First-principles data

Compound; Symmetry; System; Method; Remark; Result
AuBiO₂; P1̄; -; r2SCANh; -; volume 19.1 Å³ per atom
Hf2O; P-3m1; -; DFT (r2SCAN); -; "density 13.49 g/cm³; cohesive energy 7.04 eV/atom; states at Fermi level 0.214 per eV per atom"
SnHfS₃; R3̄; -; HSE06+D3; -; formation energy -1.18 eV per atom
YLaGe₂O₇; Imma; -; DFT (r2SCAN); -; magnetic moment 0.00 μB per atom
Zn₁₄AgTlS₁₆; P4̄m2; -; r2SCANh; -; magnetic moment 0.00 μB per atom
Lu₂Ba₃O₅Cl₂; I4/mmm; -; DFT (r2SCAN); -; volume 19.6 Å³ per atom
InSr₅; P2₁/c; -; DFT (r2SCAN); -; magnetic moment 0.14 μB per atom
TiNbAl2; I4/mmm; (112) surface; DFT (PBEsol); -; surface energy 1.98 J/m²
WScCN(202̄1) surface; P6₃mc; -; DFT (r2SCAN); -; surface energy 2.78 J/m²
WTiN₂; Imm2; -; DFT (r2SCAN); -; magnetic moment 0.00 μB per atom
RhScTe(112̄2) surface; P6₃mc; -; DFT (r2SCAN); -; surface energy 0.87 J/m²
Sc2Zr5O13; R3; -; hybrid DFT (HSE06); -; volume 11.3 Å³ per atom
BaEr2Se4; Pnma; start: r²SCAN; GW (G₀W₀@r2SCAN); 4f levels left out; calculated band gap 2.75 eV
Al₂₄GeSi₅O₄₈; P2/m; -; DFT (r2SCAN); -; "density 3.62 g/cm³; cohesive energy 6.35 eV/atom"
ZnCuAgSiSe₄; I4̄; -; hybrid DFT (HSE06); -; "calculated least direct gap 1.92 eV; calculated band gap with spin-orbit coupling 1.87 eV; density 5.27 g/cm³; energy above competing phases -6 meV/atom"
AlZn₅Mg₂OF₁₅; Pmm2; -; DFT (r2SCAN); -; "hole self-trapping energy 1.61 eV; depth of the self-trapped hole's level 3.23 eV"
Sn₂TiO₆(1 0 0) surface; P4₂/mnm; -; DFT (r2SCAN); -; surface energy 1.24 J/m²
NiCo₃Mn₂Ta₂Sb₄; C2; -; DFT (r2SCAN); -; volume 17.2 Å³ per atom
Pb₃LiSiSe₄Br₃; P3m1; -; hybrid DFT (HSE06); -; "calculated least direct gap 2.90 eV; density 4.21 g/cm³; energy above competing phases 69 meV/atom"
TaZr₂C₂(1 3 1) surface; C2/c; -; DFT (r2SCAN); -; surface energy 2.03 J/m²
Li₇O₂Cl₃; I4/mmm; -; r2SCAN+rVV10; -; "shear modulus 35 GPa; Young's modulus 85 GPa"
CrSiTeO8; C2221; -; r2SCANh; -; formation energy -1.69 eV per atom
ReAl2; I4/mmm; (110) surface; DFT (r2SCAN); -; surface energy 1.41 J/m²
SnIn₄Pt₆Nb₂Hf₄Sb; C2; -; DFT (r2SCAN); -; "shear modulus 62 GPa; Young's modulus 165 GPa"
Au₂Hf₃B₄; P3̄m1; -; DFT (r2SCAN); -; "shear modulus 108 GPa; Young's modulus 271 GPa"
Ti₃N(112̄3) surface; R3̄c; -; DFT (r2SCAN); -; surface energy 2.23 J/m²
PrNi2As2; P4/nmm; (112) surface; RPBE; -; adsorption energy of whole CO2 in RPBE -0.58 eV
Na3Pt4Ga7; Immm; interstitial H; DFT (r2SCAN); -; "binding energy of one added H atom -0.04 eV; volume that one added H atom takes up 12.1 Å³; change of the cell's net moment with one H atom added 0.00 μB"
ZnBaSe₂; Pnma; -; r2SCAN+rVV10; -; "binding energy of a hydrogen-like donor 22.79 meV; orbital radius of a hydrogen-like donor 23.0 Å; static permittivity that screens a point charge 13.7"
Tb₂BaSe₄; Pnma; -; DFT (r2SCAN); -; volume 29.3 Å³ per atom
TiMnCu₆Sb₆F₄₂; R3̄; -; hybrid DFT (HSE06); -; calculated band gap 0.78 eV
Al₃Au₂AgTi₃; Cmcm; -; DFT (r2SCAN); -; "largest atomic moment 0.83 μB; magnetisation 0.05 T; size of the spin polarisation at Fermi level 6 %"